| Formula | Symmetry | Theory | Formation energy [eV per atom] |
|---|---|---|---|
| Tl2UF6 | Immm | r2SCAN+U | -3.12 |
| BiMgTaO5 | P2_1/c | r²SCAN | -2.48 |
| CaCo2C2 | I4/mmm | r²SCAN | -0.04 |
| Sc2Hf2Ir3 | R-3m | r²SCAN | -1.03 |
| C14H14CdO8 | P-1 | r2SCAN+rVV10 | -0.51 |
| C16H11Cl2NOS | P-1 | r2SCAN+rVV10 | -0.06 |
| ScZn2In | Ama2 | r²SCAN | -0.30 |
| MgMn2Sb4O12 | P1 | r2SCAN+U | -1.79 |
| W3Mo | Cmmm | r²SCAN | 0.00 |
| Mn3FeCr2(PO4)6 | P1 | r2SCAN+U | -2.28 |
| NiCuBi | P4/nmm | r²SCAN | 0.10 |
| La2FePt3As4 | P-4m2 | r²SCAN | -0.94 |
| Ag3TeS3 | P2_1/m | r²SCAN | -0.01 |
| PbDyCuSe3 | Pnma | r²SCAN | -1.19 |
| Cs2Ba2NpO6 | C2/m | r²SCAN | -2.73 |
| C16H10O5 | Pc | r2SCAN+rVV10 | -0.27 |